Within PET-OMat-S+D3(BJ) (machine-learned potential), triclinic W2MoSe3STe2 in P1, no. 1 (ordered P1 structure with 38% unlike-atom pairs) is found to have a volume of 21.0 Å3/atom.